Q: What does r2SCAN ΔSCF on r2SCAN+rVV10 geometries give for a surface Y atom (bonded to 5 O; 1.4 Å below the adsorbate-free surface's top heavy atom) beside the adsorbed product of the step O-H* + HfCl4 → O-HfCl3* + HCl on hydroxylated bixbyite Y2O3(111), with 3.1 bridging OH per nm² (coverage 0.52 per nm²) (remark: its lab check passed, but had no case like this; the product may have lower forms; less sure for a transition metal in a compound)?
A: The ΔEB(Y 3d5/2) relative to the substrate line is 0.36 eV, the Y 3d5/2 core-level shift excluding final-state screening, relative to the same line of the substrate is 0.32 eV and the final-state term of ΔEB(Y 3d5/2) relative to the substrate peak is 0.04 eV.